Calculated properties

HgCdSeS in R3m by r²SCAN+rVV10 -> S NQCC (absolute value) 2.58 MHz, highest S NQR frequency 1.29 MHz
BiTiS$_2$ in P2/c, #13 by r2SCAN -> Ti NQCC (absolute value) 16.5 MHz, highest Ti NQR frequency 3.53 MHz, V$_{zz}$(S) 4.73 ×10²¹ V/m², S-site field-gradient asymmetry parameter 0.02, S NQCC (absolute value) 7.93 MHz, highest S NQR frequency 3.97 MHz
KHgInCl$_6$ in P-31c, #163 by r²SCAN+rVV10 -> In NQCC (absolute value) 7.04 MHz, highest In NQR frequency 1.17 MHz, V$_{zz}$(Cl) -10.8 ×10²¹ V/m², Cl-site field-gradient asymmetry parameter 0.64, Cl NQCC (absolute value) 21.2 MHz, highest Cl NQR frequency 11.3 MHz
Sr$_2$Rh$_4$CuSn$_3$ in P-4m2, #115 by r2SCAN -> Cu NQCC (absolute value) 1.06 MHz, highest Cu NQR frequency 0.530 MHz
TlCu6O8Br in Fm-3m by r2SCAN -> O NQCC (absolute value) 5.25 MHz, highest O NQR frequency 1.57 MHz
Sr$_2$LaTaO$_6$ in P2$_1$/c, #14 by r2SCAN -> La NQCC (absolute value) 27.5 MHz, highest La NQR frequency 5.62 MHz, V$_{zz}$(Ta) 5.30 ×10²¹ V/m², Ta-site field-gradient asymmetry parameter 0.75, Ta NQCC (absolute value) 406 MHz, highest Ta NQR frequency 81.8 MHz
Mn3GeBr8 in R-3m by r²SCAN+U+rVV10 -> Ge NQCC (absolute value) 3.41 MHz, highest Ge NQR frequency 0.568 MHz
magnesium gallium selenide in R-3m, #166 by r²SCAN+rVV10 -> Ga NQCC (absolute value) 26.1 MHz, highest Ga NQR frequency 13.1 MHz
ScNi$_2$Ge$_2$Si in I4/mmm, #139 by r2SCAN -> Ge NQCC (absolute value) 50.8 MHz, highest Ge NQR frequency 8.47 MHz, V$_{zz}$(Si) -0.78 ×10²¹ V/m², Si-site field-gradient asymmetry parameter 0.00
K$_2$LaBiTe$_4$ in P2/m, #10 by r²SCAN+rVV10 -> Bi NQCC (absolute value) 62.8 MHz, highest Bi NQR frequency 10.1 MHz
Cu$_2$MnSb in P4/mmm, #123 by r2SCAN -> Mn NQCC (absolute value) 19.4 MHz, highest Mn NQR frequency 5.82 MHz, V$_{zz}$(Sb) 9.77 ×10²¹ V/m², Sb-site field-gradient asymmetry parameter 0.00, Sb NQCC (absolute value) 128 MHz, highest Sb NQR frequency 38.5 MHz
Ge2N3H in Cmc21 by r2SCAN -> H NQCC (absolute value) 0.242 MHz, highest H NQR frequency 0.191 MHz
TiV$_2$Mo$_3$B$_4$ in Amm2, #38 by r2SCAN -> V NQCC (absolute value) 0.122 MHz, highest V NQR frequency 0.024 MHz
Zr$_4$Ni$_2$N in Fd-3m, #227 by r2SCAN -> N NQCC (absolute value) 0.224 MHz, highest N NQR frequency 0.168 MHz
HfTaCr in Imma by r2SCAN -> Ta NQCC (absolute value) 611 MHz, highest Ta NQR frequency 118 MHz, V$_{zz}$(Cr) -1.27 ×10²¹ V/m², Cr-site field-gradient asymmetry parameter 0.27, Cr NQCC (absolute value) 4.62 MHz, highest Cr NQR frequency 2.34 MHz
La2MgRhO6 in P-1 by r2SCAN -> Mg NQCC (absolute value) 1.69 MHz, highest Mg NQR frequency 0.487 MHz, V$_{zz}$(Rh) -12.4 ×10²¹ V/m², Rh-site field-gradient asymmetry parameter 0.57
CuMgF$_6$ in R-3, #148 by r2SCAN -> Mg NQCC (absolute value) 7.34 MHz, highest Mg NQR frequency 2.20 MHz, V$_{zz}$(F) 25.0 ×10²¹ V/m², F-site field-gradient asymmetry parameter 0.14
GeVSe$_3$ in P-1, #2 by r²SCAN+rVV10 -> V NQCC (absolute value) 7.01 MHz, highest V NQR frequency 1.49 MHz
Ca$_3$Cu$_2$O$_4$F$_2$ in I4/mmm, #139 by r²SCAN+U -> O NQCC (absolute value) 5.98 MHz, highest O NQR frequency 1.75 MHz, V$_{zz}$(F) -0.46 ×10²¹ V/m², F-site field-gradient asymmetry parameter 0.00
Ca$_2$AlTiSi$_2$O$_9$F in P1, #1 by r2SCAN -> Ti NQCC (absolute value) 15.1 MHz, highest Ti NQR frequency 3.10 MHz, V$_{zz}$(F) 7.23 ×10²¹ V/m², F-site field-gradient asymmetry parameter 0.65
Ti$_2$VPd in P4/mmm, #123 by r2SCAN -> V NQCC (absolute value) 5.75 MHz, highest V NQR frequency 1.23 MHz, V$_{zz}$(Pd) -9.66 ×10²¹ V/m², Pd-site field-gradient asymmetry parameter 0.08, Pd NQCC (absolute value) 154 MHz, highest Pd NQR frequency 46.2 MHz
NbCu2NdBa2O8 in P4/mmm, no. 123 by r²SCAN+U -> Cu NQCC (absolute value) 67.8 MHz, highest Cu NQR frequency 33.9 MHz, V$_{zz}$(Nb) -7.53 ×10²¹ V/m², Nb-site field-gradient asymmetry parameter 0.00, Nb NQCC (absolute value) 58.3 MHz, highest Nb NQR frequency 9.71 MHz
Rb3Sc3TiS8 in R-3m by r²SCAN+rVV10 -> Sc NQCC (absolute value) 3.61 MHz, highest Sc NQR frequency 0.699 MHz, V$_{zz}$(Ti) 0.143 ×10²¹ V/m², Ti-site field-gradient asymmetry parameter 0.00, Ti NQCC (absolute value) 0.852 MHz, highest Ti NQR frequency 0.183 MHz
NbVAl in Pnma, #62 by r2SCAN -> V NQCC (absolute value) 4.20 MHz, highest V NQR frequency 0.892 MHz, V$_{zz}$(Al) 1.07 ×10²¹ V/m², Al-site field-gradient asymmetry parameter 0.60, Al NQCC (absolute value) 3.78 MHz, highest Al NQR frequency 1.07 MHz
Zr$_2$AuIn in I4/mmm, #139 by r2SCAN -> In NQCC (absolute value) 312 MHz, highest In NQR frequency 52.0 MHz
CaLaGe$_3$ in Cmcm, #63 by r2SCAN -> La NQCC (absolute value) 35.5 MHz, highest La NQR frequency 7.51 MHz
C7H7CaNO6 in C2/c, no. 15 by r²SCAN+rVV10 -> N NQCC (absolute value) 4.36 MHz, highest N NQR frequency 3.56 MHz
KLiSn$_2$Cl$_6$ in P1, #1 by r²SCAN+rVV10 -> Li NQCC (absolute value) 0.074 MHz, highest Li NQR frequency 0.037 MHz
LaIn in Pmma, #51 by r2SCAN -> In NQCC (absolute value) 130 MHz, highest In NQR frequency 21.6 MHz
CdNiIO$_6$ in P-31c, #163 by r2SCAN -> O NQCC (absolute value) 8.59 MHz, highest O NQR frequency 2.35 MHz
Sc2Mg2PtAuZn2 in P-4m2 by r2SCAN -> Mg NQCC (absolute value) 0.844 MHz, highest Mg NQR frequency 0.228 MHz
Cu$_2$MgSiS$_4$ in I-42m, #121 by r2SCAN -> S NQCC (absolute value) 17.0 MHz, highest S NQR frequency 8.53 MHz